Simulation summary

| Formula | Space group | System | Functional | Remark | Result |
|---|---|---|---|---|---|
| HfNbO8V2 | No. 12 | +2.4% biaxial (100) strain at constant perpendicular cell length | PBE | - | net magnetic moment 0.25 μB/atom |
| NZr | No. 194 | - | PBEsol | doubtful | mean Fermi velocity 4.774 10⁵ m/s |